Calculated properties

Task: estimate the r2SCAN on r2SCAN+rVV10 geometries result for a surface O atom (bonded to H and 2 Zn; accepting an H bond from O; 0.1 Å above the adsorbate-free surface's top heavy atom) beside the adsorbed product of the step O-H* + Hf(NMe2)4 → O-Hf(NMe2)3* + HNMe2 on hydroxylated (0001) surface of wurtzite ZnO with 5.6 bridging OH groups per nm² (at a coverage of 0.92/nm²) (remark: the slab has an unscreened polarization field; the product may have lower forms).
Answer: O Bader charge (ground state) -1.28 e and QTAIM charge of O in the presence of the core hole, including the hole's charge -0.82 e

Task: estimate the DFT-r2SCAN result for C on O's site next to a vacancy of O in α-Al2O3 [R-3c] (charge +2).
Answer: O Bader charge (one atom, 2.6 Å from the defect center) -1.68 e, Al Bader charge (one atom, 2.9 Å from the defect center) 2.49 e, O Bader charge (one atom, 3.0 Å from the defect center) -1.68 e, O Bader charge (one atom, 3.2 Å from the defect center) -1.67 e, avg. Bader charge (2 O sites, 3.5 Å from defect center) -1.68 e and Al Bader charge (one atom, 3.6 Å from the defect center) 2.49 e

Task: estimate the DFT-r2SCAN result for Ga on Si's site next to P on Si's site in α-quartz SiO2 [P3221] (charge 0, atom: O with 1 P at 1.49 Å and 1 Ga at 1.90 Å, 1.5 Å from the defect).
Answer: net Bader charge on O in the ground state -1.48 e and shift in the QTAIM atomic charge of O from its value in the defect-free crystal 0.15 e

Task: estimate the r2SCAN on r2SCAN+rVV10 geometries result for a surface O atom (bonded to 3 Hf, and to Hf of the adsorbate; 0.4 Å below the adsorbate-free surface's top heavy atom) beside intact adsorbed Hf(NEtMe)4 on clean m-HfO2(-111) (at a coverage of 0.76/nm²).
Answer: O Bader charge (ground state) -1.38 e and QTAIM charge of O in the presence of the core hole, including the hole's charge -0.84 e